The recoil ejection of Hf(NH2) from the surface of aminated m-HfO2(001) bearing 3.8 μ-NH2 and 3.8 μ-OH per nm² (14.65 eV recoil along the outward surface normal applied to Hf(NH2) as a unit, bridging ligands included, 5 Hf-O and 1 N-Hf surface bonds, Hf 2.15 Å beneath the topmost atom, 1.06 nm² supercell, T = 0 K, single MD trajectory) was studied in r2SCAN molecular dynamics (remark: may be off, as the trajectory didn't conserve energy well), where its ejection angle from the surface normal as the HfO(NH2)(OH) clears the surface equals 21 deg, its translational kinetic energy of HfO(NH2)(OH) parallel to the surface at the moment of escape equals 0.12 eV, its kinetic energy of the HfO(NH2)(OH) group about its centre of mass as it comes free equals 0.94 eV, its kinetic energy E_k of the slab as the HfO(NH2)(OH) comes free of the surface equals 2.90 eV and its maximum atomic displacement in the slab as the HfO(NH2)(OH) clears the surface equals 1.35 Å.
Within r2SCAN molecular dynamics, the recoil ejection of GaF from the surface of rearranged form of fluorinated β-Ga2O3(010), with terminal F and bridging F (kick along the outward normal to the group GaF as a whole with ligands that it shared with its neighbours, which has 2 Ga-O, 3 Ga-F and 1 F-Ga bonds to the surface and whose Ga lies 1.57 Å below the highest atom, 1.37 nm² cell at 0 K, one trajectory after a recoil of 14.49 eV) is found to have an ejection angle from the surface normal as the GaF4 clears the surface of 4 deg, a translational kinetic energy of GaF4 parallel to the surface at the moment of escape of 0.01 eV, a kinetic energy of the GaF4 group about its centre of mass as it comes free of 1.64 eV, a kinetic energy E_k of the slab as the GaF4 comes free of the surface of 1.11 eV and a maximum atomic displacement in the slab as the GaF4 clears the surface of 0.37 Å.
Within r2SCAN molecular dynamics, the recoil ejection of WO from the surface of O-modified W(110) (3.5 O nm⁻² added to the bare surface) (whole WO group kicked away from the surface along its normal, ligands shared with neighbours included, 10 W-W and 2 O-W surface bonds, W 1.15 Å below the topmost atom, 0.85 nm² slab cell at 0 K, single trajectory, 11.77 eV recoil) is found to have an angle between the flight direction and the surface normal as the W comes clear of 42 deg, a kinetic energy of W parallel to the surface at the moment of escape of 0.20 eV, a substrate kinetic energy as the tungsten atom escapes from the surface of 0.90 eV and a maximum displacement magnitude among slab atoms when the W recoil has just cleared the surface of 0.43 Å.
Within r2SCAN molecular dynamics, the recoil ejection of H from the surface of originally bare, Si–O–Si-bridged α-quartz SiO2(0001) to which HCl has been added at 7.0 per nm² (kick along the outward normal to the H atom and not to its ligands, which has 1 H-Cl bond to the surface or its ligands and lies 0.05 Å below the highest atom, 1.44 nm² cell at 0 K, one trajectory after a recoil of 6.211 eV) is found to have an angle between the flight direction and the surface normal as the H comes clear of 64 deg, a kinetic energy of H parallel to the surface at the moment of escape of 1.28 eV, a substrate kinetic energy as the hydrogen atom escapes from the surface of 0.15 eV and a maximum displacement magnitude among slab atoms when the H recoil has just cleared the surface of 0.10 Å.